Computed values

r²SCAN run on IrCo5Fe6 [Immm, No. 71] finished: electrons per atom (filled shells, Fe 3d) = 6.6, band centre from the Fermi level (filled shells, Fe 3d) = -3.69 eV, electrons per atom (filled shells, Co 3d) = 7.8, band centre from the Fermi level (filled shells, Co 3d) = -3.03 eV, electrons per atom (filled shells, Ir 5d) = 8.2, band centre from the Fermi level (filled shells, Ir 5d) = -3.72 eV
r²SCAN run on SnNaRbF6 [Pbcn, No. 60] finished: distance to the next valence band = 0.00 eV
r2SCAN+rVV10 run on InYTe2 [C2/m, No. 12] finished: elastic constant (C46) = -2.8 GPa
r²SCAN run on GaNb3CN [P-3m1, No. 164] finished: formation energy = -0.76 eV per atom